Calculated properties

HSE06 run on O vacancy with added NH near the interface of nitrided SiO2 on the polar faces of 4H-SiC, d = 0.9 Å into nitrided a-SiO2, interface 1 (4H-SiC Si face, (0001)) (remark: one site in one model; the passivant doesn't stay bonded at the defect; includes a wider rearrangement of the stack; its rebonding leaves an atom further out short of a bond; not checked against measurements) finished: binding energy (positive if bound) relative to a free NH radical (charge +2 before and after) = 7.75 eV, binding energy (positive if bound) relative to a free NH radical (charge +1 before and after) = 7.19 eV, binding energy (positive if bound) relative to a free NH radical (Fermi level at the VBM of 4H-SiC) = 7.75 eV